We ran r2SCAN+U on rhombohedral Fe5Sn(PO4)6 [R3] and found that its gap slope with pressure is -12.4 meV/GPa, its theoretical gap slope with log volume is 1.80 eV, its theoretical least direct gap slope with log volume is 1.77 eV, its log moment slope with log volume is 0.03 and its hydrostatic bulk modulus is 146 GPa.
We ran r2SCAN+rVV10 on orthorhombic InP5 [Pmc21] and found that its gap slope with pressure is -144 meV/GPa, its theoretical gap slope with log volume is 3.56 eV, its theoretical least direct gap slope with log volume is 4.65 eV and its hydrostatic bulk modulus is 24.8 GPa.
When rhombohedral CuZrNS [R-3m] is calculated with r2SCAN meta-GGA, the gap slope with pressure is 21.5 meV/GPa, the theoretical gap slope with log volume is -3.14 eV, the theoretical least direct gap slope with log volume is -4.47 eV and the hydrostatic bulk modulus is 146 GPa.
When monoclinic Rb2ZnI4 [P21/m] is calculated with r2SCAN+rVV10, the gap slope with pressure is -83.6 meV/GPa, the theoretical gap slope with log volume is 0.96 eV, the theoretical least direct gap slope with log volume is 0.96 eV and the hydrostatic bulk modulus is 11.5 GPa.
We ran r2SCAN meta-GGA on triclinic PbBiO(PO4) [P-1] and found that its gap slope with pressure is -19.1 meV/GPa, its theoretical gap slope with log volume is 0.80 eV and its hydrostatic bulk modulus is 41.7 GPa.
When tetragonal HfTi2Pd4Sb4 [I-42m] is calculated with r2SCAN meta-GGA, the gap slope with pressure is 6.5 meV/GPa, the theoretical gap slope with log volume is -0.75 eV, the theoretical least direct gap slope with log volume is -0.99 eV and the hydrostatic bulk modulus is 116 GPa.
We ran r2SCAN+rVV10 on monoclinic C4H14O8P2Zn [C2/c] and found that its gap slope with pressure is 103 meV/GPa, its theoretical gap slope with log volume is -1.66 eV, its theoretical least direct gap slope with log volume is -1.67 eV and its hydrostatic bulk modulus is 16.1 GPa.
When Ag4InF7 [P-1] is calculated with r2SCAN meta-GGA, the gap slope with pressure is -17.0 meV/GPa, the theoretical gap slope with log volume is 0.56 eV, the theoretical least direct gap slope with log volume is 0.14 eV and the hydrostatic bulk modulus is 33.1 GPa.